DFT results

According to DFT (r2SCAN), As (R-3m, rhombohedral) has a B<sub>0</sub> of 20 GPa.

At the r2SCAN+rVV10 level, Y3As2Te (Immm) shows a B<sub>0</sub> of 78 GPa.

At the DFT (r2SCAN) level, La<sub>2</sub>PtO<sub>4</sub> (I4/mmm, tetragonal) shows a B<sub>0</sub> of 142 GPa.

According to r2SCAN+rVV10, Al<sub>2</sub>CO (Pna2<sub>1</sub>, orthorhombic) has a B<sub>0</sub> of 167 GPa.

At the r2SCAN+rVV10 level, InTaSe<sub>2</sub> (P-6m2, hexagonal) shows a B<sub>0</sub> of 54 GPa.

According to r2SCAN+U+rVV10, FeTiSbO<sub>6</sub> (P4<sub>2</sub>nm, tetragonal) has a B<sub>0</sub> of 221 GPa.

According to DFT (r2SCAN), CaGa<sub>2</sub>Al<sub>2</sub> (I4/mmm, tetragonal) has a B<sub>0</sub> of 66 GPa.

At the DFT (r2SCAN) level, La<sub>3</sub>AuO (Pnma, orthorhombic) shows a B<sub>0</sub> of 69 GPa.